| formula | space group | theory | softest optical mode frequency at q = 0 (negative if unstable) [cm^-1] | average ε_∞ | static refractive index n(0) averaged over directions |
|---|---|---|---|---|---|
| Bi2SeO6 | Ccce | PBEsol | 56.05 | 5.681 | 2.383 |